Computed values

Calculations on Ti2CoVSi2 (R3m, no. 160) with DFT-r2SCAN yield a vt (polycrystal) of 4.042 km/s and a ΘD (elastic) of 551.6 K.